DFT results

crystal	space group	system	functional	remark	result	measured
ordered In0.75Al0.25P0.5As0.5	Cm	(010) surface plane, 6.2-Å-thick slab	DFT-PBEsol	-	VBM depth below vacuum 5.19 eV	-
Ti2CuAl	Pmmm	-	DFT-PBE	-	bulk modulus K 117 GPa	-
BAl2P2As	Imm2	(100) surface plane, 5.5-Å-thick slab	SCAN	-	VBM depth below vacuum 5.59 eV	-
wurtzite indium arsenide	-	-	DFT-PBE	-	ΔE_f -0.23 eV per atom	InAs (F-43m): formation enthalpy = -58.601 kJ/mol (298 K)
InSbSeTe2	R3m	2D sheet, 1L	PBE+D3(BJ)	doubtful	VBM depth below vacuum 5.32 eV	-
Cd2In3GaS8	C2	-	DFT-r2SCAN	-	hole effective mass m_h* harmonically averaged over directions 0.565 m_0; energy of mixing ΔE_mix (reference states: CdIn2S4 and CdGa2S4, both in space group Ama2) 4.068 meV atom⁻¹	-
NiSi	-	(001) film, about 8 Å thick	DFT-PBEsol	-	density of states within about 0.2 eV of the Fermi energy 0.505 states/eV per atom	-
NbWS4	P-6m2	Bi substituting for S (next to 3 Nb), 1 in 16	DFT (LDA)	-	density of states within about 0.4 eV of the Fermi energy 0.305 states/eV per atom	-
ordered Li2Si0.5Ge0.5O3	Cm	(010) surface plane, 9.5-Å-thick slab	DFT-PBEsol	-	VBM depth below vacuum 6.03 eV	-
W2MoTi3Se12	P-62m	-	PBE+D3(BJ)	-	energy of mixing ΔE_mix (reference states: TiMoSe4 and TiWSe4, both in space group P-6m2) -0.844 meV atom⁻¹	-
Sr2ZrTiO6	P4/m	-	TPSS	doubtful: it includes the strain energy of another functional's geometry	energy of mixing ΔE_mix (reference states: SrTiO3 and SrZrO3, both in space group P4/mbm) 23.35 meV atom⁻¹	-
GaAgNBr	R3m	Si_Ga center, 1 of 7 replaced	PET-OMAD-S+D3(BJ) (machine-learned potential)	-	substitution energy -0.79 eV	-